DFT results

When orthorhombic Pt2GeSn [Pmmn, no. 59] is calculated with SevenNet-l3i5 (machine-learned potential), the compression modulus is 123 GPa.
We ran PET-OMat-S (machine-learned potential) on trigonal Ca2Ni3CuSi2 [P3m1, no. 156] and found that its compression modulus is 76 GPa.
When tetragonal Ti3NbNi4 [I4mm, no. 107] is calculated with DFT-PBEsol, the compression modulus is 174 GPa.
We ran AM05 on cubic Sr4Ag3AuBi4 [P-43m, no. 215] and found that its compression modulus is 44 GPa.
When tetragonal Cs2PdH2 [I4/mmm, no. 139] is calculated with MACE-MPA-0 (machine-learned potential), the compression modulus is 15 GPa.
We ran PET-MAD-S 1.6 (machine-learned potential) on orthorhombic Sr5CaZn6 [Cmmm, no. 65] and found that its compression modulus is 30 GPa.
When monoclinic Ti2V3C4 [C2/m, no. 12] is calculated with PET-OMAD-S (machine-learned potential), the compression modulus is 226 GPa.
We ran CHGNet 0.3.0+D3(BJ) (machine-learned potential) on monoclinic ZrMoO5 [C2/c, no. 15] and found that its compression modulus is 43 GPa.
When orthorhombic Ca6IrAg5 [Cmmm, no. 65] is calculated with MACE-MPA-0 (machine-learned potential), the compression modulus is 37 GPa.
When Zr2TaSe4STe [Cm] is calculated with r²SCAN+D3(BJ), the compression modulus is 33 GPa.
We ran MACE-MPA-0 (machine-learned potential) on tetragonal FeRh4ZnIn2 [P4/mmm, no. 123] and found that its compression modulus is 163 GPa.
When monoclinic In2SeS [P2/m, no. 10] is calculated with PET-OMAD-S (machine-learned potential), the compression modulus is 30 GPa.
When cubic MgFeIr2 [Fm-3m, no. 225] is calculated with DFT-PBEsol, the compression modulus is 215 GPa.
We ran MACE-MPA-0 (machine-learned potential) on trigonal Co3PdNi2 [P3m1, no. 156] and found that its compression modulus is 196 GPa.
We ran rVV10 on tetragonal Sc2SnO2 [I4/mmm, no. 139] and found that its compression modulus is 72 GPa.
When AgHg2AlTe4 [I-42m] is calculated with DFT-PBEsol, the compression modulus is 46 GPa.
When orthorhombic Ti3Ge [Cmcm, no. 63] is calculated with PET-MAD-S 1.6 (machine-learned potential), the compression modulus is 123 GPa.
We ran PET-OMat-S (machine-learned potential) on orthorhombic TaNb2W2Si10 [Fmmm, no. 69] and found that its compression modulus is 184 GPa.
When orthorhombic AgPS [Pnma, no. 62] is calculated with DFT-PBEsol, the compression modulus is 67 GPa.
We ran DFT-HSE06 on monoclinic Cs3KAg2SbAs [Pm, no. 6] and found that its compression modulus is 16 GPa.
We ran rVV10 on orthorhombic MoSeTe [Pnnm, no. 58] and found that its compression modulus is 44 GPa.
We ran PET-OMat-S (machine-learned potential) on monoclinic In4Ga4As3Sb5 [Cm, no. 8] and found that its compression modulus is 44 GPa.
We ran rigid-ion Morse (force field) on trigonal Ca2MgO3 [P-3m1, no. 164] and found that its compression modulus is 130 GPa.
When thortveitite-type indium pyrosilicate is calculated with DFT-PBEsol, the compression modulus is 162 GPa.